When a C atom (bonded to 3 H and N; C-N 1.46 Å; one of 7 alike) of intact adsorbed Ti(NMe2)4 on clean m-ZrO₂(1̄11) (surface concentration Γ = 0.75 nm⁻²) is calculated with r2SCAN ΔSCF on r2SCAN+rVV10 geometries (remark: not checked against measurements), the C 1s binding energy shift with respect to C bonded to 3 H and N in gaseous tetrakis(dimethylamido)titanium, average of 8 such atoms is -0.52 eV, the initial-state part of the C 1s shift (relative to C bonded to 3 H and N in gaseous Ti(NMe2)4, a mean over 8 such atoms) is 0.59 eV and the final-state (screening) part of the C 1s shift (relative to C bonded to 3 H and N in gaseous Ti(NMe2)4, a mean over 8 such atoms) is -1.11 eV. We ran PBEsol ΔSCF on r2SCAN+rVV10 geometries on a C atom (bonded to 3 H and N; one of 4 alike) of intact adsorbed Zr(NEtMe)4 on dehydrated amorphous SiO₂ with strained, exposed Si sites and 1.4 free OH/nm² (surface concentration Γ = 0.69 nm⁻²) (remark: not checked against measurements; one small patch, and a learned potential made the glass; the surface is metastable, as it has a lower form; at best metastable, as a reacted form is lower) and found that its carbon 1s core-level binding-energy shift relative to gas-phase TEMAZ C bonded to 3 H and N, averaged over 4 atoms is 0.29 eV. We ran r2SCAN ΔSCF on r2SCAN+rVV10 geometries on a C atom (bonded to 3 H and S) of intact adsorbed MeSO3H on pristine tungsten (110) substrate (surface concentration Γ = 0.88 nm⁻²) (remark: not checked against measurements; at best metastable, as a reacted form is lower) and found that its core-level C 1s binding-energy shift (relative to C bonded to 3 H and S in gaseous MeSO3H, after adding the adsorbate-free surface's work function) is -1.36 eV, its initial-state part of the C 1s shift (relative to C bonded to 3 H and S in gaseous MeSO3H, after adding the adsorbate-free surface's work function) is 0.79 eV and its final-state (screening) part of the C 1s shift (relative to C bonded to 3 H and S in gaseous MeSO3H, after adding the adsorbate-free surface's work function) is -2.15 eV. We ran r2SCAN ΔSCF on r2SCAN+rVV10 geometries on a C atom (in C2H5Zn; bonded to 3 H and C) of reacted ZnEt2 (split into C2H5Zn (on Ge and O) and C2H5 (on Si)) on Si0.5Ge0.5(100), with OH on each dimer's Si and H on its Ge, on alternate sides of the row (coverage 0.82 per nm²) (remark: not checked against measurements; one random arrangement of the alloy; other products may be lower) and found that its core-level C 1s binding-energy shift relative to C bonded to 3 H and C in gaseous ZnEt2 is -0.79 eV, its initial-state part of the C 1s shift (relative to C bonded to 3 H and C in gaseous ZnEt2) is 0.53 eV and its C 1s CLS, final-state part, vs. C bonded to 3 H and C in ZnEt2(g) is -1.32 eV. We ran r2SCAN ΔSCF on r2SCAN+rVV10 geometries on a C atom (bonded to 3 H and O; C-O 1.39 Å) of intact adsorbed Ti(OMe)4 on hydroxylated (1̄11) face of monoclinic-phase HfO₂ bearing 2.3 terminal and 2.3 bridging OH groups per square nanometer (surface concentration Γ = 0.76 nm⁻²) (remark: not checked against measurements; a bond of the surface opens) and found that its core-level C 1s binding-energy shift (relative to C bonded to 3 H and O in gaseous Ti(OMe)4) is 0.70 eV, its initial-state part of the C 1s shift (relative to C bonded to 3 H and O in gaseous Ti(OMe)4) is 1.60 eV and its final-state (screening) part of the C 1s shift (relative to C bonded to 3 H and O in gaseous Ti(OMe)4) is -0.90 eV. We ran PBEsol ΔSCF on r2SCAN+rVV10 geometries on a C atom (bonded to 3 H and Si; one of 4 alike) of intact adsorbed SiMe3(NHSiMe3) on pristine molybdenum (110) substrate (surface concentration Γ = 0.89 nm⁻²) (remark: not checked against measurements; the hole is probably overscreened in this small cell; a charge-transfer final state, so the main line may lie higher) and found that its core-level C 1s binding-energy shift (relative to C bonded to 3 H and Si in gaseous SiMe3(NHSiMe3), a mean over 4 such atoms, after adding the adsorbate-free surface's work function) is 0.13 eV. We ran HSE06 ΔSCF on r2SCAN geometries on the (B_Si + B_C) complex in 4H-silicon carbide (4H polytype, charge 0, on the C site with 4 Si at 1.89 Å and the Si site with 4 C at 1.89 to 1.90 Å, atom: C with 1 B at 1.64 Å and 3 Si at 1.92 to 1.93 Å, 1.6 Å from the defect) (remark: such values missed their lab check) and found that its carbon 1s core-electron binding energy minus its value at the same site in the defect-free lattice is 0.30 eV and its C 1s core-level binding energy shift relative to the average over C sites in the perfect crystal is 0.32 eV. When a C atom (in C2H7NSi; bonded to 3 H and N; one of 2 alike) of the adsorbed product of the step O-H* + O-SiH(NMe2)2* → (O)2SiH(NMe2)* + HNMe2 (earlier: SiH(NMe2)3 binds at O-H and loses NMe2 as HNMe2) on hydroxylated alpha-phase Al₂O₃ (0001) with 15.3 × 10¹⁴ bridging OH groups per cm² (surface concentration Γ = 0.73 nm⁻²) is calculated with HSE06 ΔSCF on r2SCAN+rVV10 geometries (remark: not checked against measurements; the product may have lower forms), the shift in carbon 1s binding energy from that of carbon bonded to 3 H and N in tris(dimethylamino)silane vapour is -1.37 eV. We ran r2SCAN ΔSCF on r2SCAN+rVV10 geometries on a C atom (bonded to N and 5 Ta of the surface) of reacted CF (split into C (on N and Ta) and F (on Ta)) on clean, distorted cubic TaN(100) surface (surface concentration Γ = 0.65 nm⁻²) (remark: not checked against measurements; the thin slab distorts; the surface is metastable, as it has a lower form; the slab is probably too thin, so it may be 0.4 eV off; other products may be lower) and found that its E_B(C 1s) + Φ(adsorbate-free surface) − E_B(C 1s of C bonded to 4 H in gas-phase CH₄) is -3.36 eV, its carbon 1s chemical shift (initial-state part, relative to carbon bonded to 4 H in CH₄ vapour, after adding the work function of the surface without adsorbates) is 1.48 eV and its final-state (FS) term of the C 1s CLS (ref. C bound to 4 H in CH₄ gas, adsorbate-free surface WF added) is -4.84 eV. We ran r2SCAN ΔSCF on r2SCAN+rVV10 geometries on a C atom (bonded to H and 2 C, and to Cu of the surface; one of 2 alike) of intact adsorbed benzaldehyde on pristine copper (111) substrate (surface concentration Γ = 1.14 nm⁻²) (remark: not checked against measurements) and found that its core-level C 1s binding-energy shift (relative to C bonded to H and 2 C in gaseous benzaldehyde, C-C 1.38 to 1.39 Å, after adding the adsorbate-free surface's work function) is -1.42 eV, its initial-state part of the C 1s shift (relative to C bonded to H and 2 C in gaseous benzaldehyde, C-C 1.38 to 1.39 Å, after adding the adsorbate-free surface's work function) is 1.43 eV and its final-state (screening) part of the C 1s shift (relative to C bonded to H and 2 C in gaseous benzaldehyde, C-C 1.38 to 1.39 Å, after adding the adsorbate-free surface's work function) is -2.85 eV. We ran r2SCAN ΔSCF on r2SCAN+rVV10 geometries on a C atom (in C5HF6O2; bonded to O and 2 C; one of 2 alike) of reacted hexafluoroacetylacetone (enol) (split into C5HF6O2 (on In and Zn) and H (on O)) on pristine surface of amorphous InGaZnO₄ (surface concentration Γ = 0.86 nm⁻²) (remark: not checked against measurements; one small patch, and a learned potential made the glass; other products may be lower; less sure, as electrons probably drifted into a level that the hole pulls down) and found that its core-level C 1s binding-energy shift (relative to C bonded to O and 2 C in gaseous Hhfac, a mean over 2 such atoms) is -1.00 eV and its final-state (screening) part of the C 1s shift (relative to C bonded to O and 2 C in gaseous Hhfac, a mean over 2 such atoms) is -1.75 eV. We ran r2SCAN ΔSCF on r2SCAN+rVV10 geometries on a C atom (bonded to 2 H, N and C; one of 2 alike) of intact adsorbed SiH3(NEt2) on (0001) surface of ruthenium with every fcc hollow occupied by one hydrogen atom (surface concentration Γ = 0.99 nm⁻²) (remark: not checked against measurements) and found that its core-level C 1s binding-energy shift (relative to C bonded to 2 H, N and C in gaseous SiH3(NEt2), after adding the adsorbate-free surface's work function) is -0.83 eV, its initial-state part of the C 1s shift (relative to C bonded to 2 H, N and C in gaseous SiH3(NEt2), after adding the adsorbate-free surface's work function) is 1.08 eV and its final-state (screening) part of the C 1s shift (relative to C bonded to 2 H, N and C in gaseous SiH3(NEt2), after adding the adsorbate-free surface's work function) is -1.91 eV. We ran r2SCAN ΔSCF on r2SCAN+rVV10 geometries on a C atom (in C5H12AlO; bonded to 2 H and Al, and to 3 Ta of the surface) of reacted AlMe2(OiPr) (split into C5H12AlO (on Ta) and H (on Ta)) on pristine tantalum (110) substrate (surface concentration Γ = 0.81 nm⁻²) (remark: not checked against measurements; other products may be lower) and found that its C 1s core-level shift vs. C bonded to 3 H and Al in gaseous AlMe2(OiPr) (adsorbate-free surface work function added) is -1.36 eV, its initial-state part of the C 1s shift (relative to C bonded to 3 H and Al in gaseous AlMe2(OiPr), after adding the adsorbate-free surface's work function) is 2.19 eV and its final-state (screening) part of the C 1s shift (relative to C bonded to 3 H and Al in gaseous AlMe2(OiPr), after adding the adsorbate-free surface's work function) is -3.55 eV. When a C atom (in C9H24N3Zr; bonded to 2 H, N and C; one of 3 alike) of the adsorbed product of the step O-H* + Zr(NEtMe)4 → O-Zr(NEtMe)3* + HNEtMe on hexagonal La₂O₃(0001) hydroxylated to 10.0 OH groups/nm² (surface concentration Γ = 0.83 nm⁻²) is calculated with HSE06 ΔSCF on r2SCAN+rVV10 geometries (remark: not checked against measurements; one of several forms of this termination; the surface is metastable, as it has a lower form; the product may have lower forms; a little less sure, as it converged slowly), the ΔE_B(C 1s) relative to gas-phase tetrakis(ethylmethylamino)zirconium (C bonded to 2 H, N and C) is -1.34 eV. We ran HSE06 ΔSCF on r2SCAN geometries on the (S_O + C_O) complex in monoclinic gallium oxide (charge 0, on the O site with 3 Ga at 1.84 to 1.94 Å, atom: C with 1 S at 1.78 Å and 3 Ga at 1.93 to 1.98 Å, part of the defect) (remark: such values missed their lab check) and found that its ΔE_B(C 1s) relative to C_i (q = +4) is -9.44 eV. We ran r2SCAN ΔSCF on r2SCAN+rVV10 geometries on a C atom (in C3H7O; bonded to 3 H and C; one of 2 alike) of reacted iPrOH (split into C3H7O (on Ti) and H (on Ti)) on bare Ti(0001) (coverage 0.84 per nm²) (remark: not checked against measurements; other products may be lower) and found that its core-level C 1s binding-energy shift (relative to C bonded to 3 H and C in gaseous iPrOH, a mean over 2 such atoms, after adding the adsorbate-free surface's work function) is -1.07 eV, its initial-state part of the C 1s shift (relative to C bonded to 3 H and C in gaseous iPrOH, a mean over 2 such atoms, after adding the adsorbate-free surface's work function) is 1.26 eV and its final-state (screening) part of the C 1s shift (relative to C bonded to 3 H and C in gaseous iPrOH, a mean over 2 such atoms, after adding the adsorbate-free surface's work function) is -2.33 eV.